Simulation summary

With HSE06, we obtain for Ga at an interstitial site (Gaᵢ) in alpha-quartz SiO₂ in P3₂21, no. 154 (most stable configuration on the diffusion path) (remark: a rival form or path lies close; not checked against measurements) a defect relaxation volume in charge state +3 at E_F = E_VBM of -5.5 Å3 and a charge-state +3 relaxation volume, Fermi level pinned to the conduction band edge of 45.0 Å3.
With r2SCAN, we obtain for the niobium rhenium silicide NbReSi in P6̄2m, no. 189 (r2SCAN-relaxed structure) a (ρ₀λ)_a, constant mean free path of 26.2 ×10⁻¹⁶ Ω m², a c-axis ρ₀λ figure of merit in the constant-mean-free-path approximation of 11.3 ×10⁻¹⁶ Ω m² and a resistivity times electron mean free path (same λ for all states, from the directional mean of the conductivity) of 18.2 ×10⁻¹⁶ Ω m².
Calculations on an O atom (neighbours Zn at 1.87 Å (which has 3 O), Zn at 1.95 Å (4 O), Ga at 2.04 Å (3 O); 2.96 Å from the defect) at an O vacancy (charge 0; the missing O was bonded to 1 In and 2 Ga; nearest metals Ga at 1.5 Å, In at 1.9 Å, Ga at 2.7 Å, Zn at 3.2 Å and Zn at 3.3 Å) in amorphous InGaZnO4 of low density (4.75 g/cm³) with LAK with a full core hole on r2SCAN geometries (remark: such values missed their lab check; a learned potential made the glass) yield an O K-edge absorption onset shift relative to the same atom without the defect of -0.64 eV and an O K-edge XAS centroid shift vs. the same atom in the defect-free structure of 0.08 eV.
With r2SCAN-D4//ωB97X-D3(BJ), we obtain for gaseous TiHCl2 (name: dichlorohydridotitanium) (remark: not checked against measurements) a vertical ionization energy of 8.85 eV, an electron affinity at the fixed neutral geometry of 1.44 eV, an EA_ad of 1.70 eV and a first VDE of the corresponding monoanion of 2.06 eV.
Calculations on the gas-phase reaction Sn(OiPr)4 + HF → SnF(OiPr)3 + iPrOH with ωB97M(2)//PBE0-D3(BJ) (remark: not checked against measurements) yield a molar enthalpy of reaction, Δ_rH_m, at 298 K of -24.4 kJ mol⁻¹.
Calculations on F on the O site complexed with H at an interstitial site (F_O–Hᵢ) in hafnium zirconium oxide HfZrO₄ in Pc, no. 7 (ordered phase of the alloy, minimum-energy defect configuration at each q) with r2SCAN (remark: not checked against measurements) yield a lowest principal elastic dipole moment at charge -2 and E_F = E_v (positive sign: defect expands the lattice) of 0.0 eV, an elastic dipole tensor, middle principal component, q = -2, E_F at VBM, positive if the defect expands the lattice of 9.9 eV and an elastic dipole tensor, max. principal value (q = -2, E_F at VBM, > 0 for expansion) of 18.9 eV.
With harmonic transition-state theory on r2SCAN+rVV10//rev-vdW-DF2, we obtain for the reaction RhO(Cp)* → Rh(Cp)* + O* on Rh(211) (remark: the same calculation in rev-vdW-DF2 missed its lab check on barriers; the barrier may be far too high, as the path may not begin at the reactant's lowest pose; the slab's lower magnetic state isn't used) a log10 of the site-normalized backward rate constant in s⁻¹ at unit coverages, 300 °C of 7.9.
With ωB97M-V without VV10//ωB97X-D3(BJ), we obtain for gaseous Mo(allyl)(CO)2 (name: (allyl)dicarbonylmolybdenum) (remark: not checked against measurements; a ground state's spin is unsure) an isotropic static electronic polarizability of 16.8 Å3.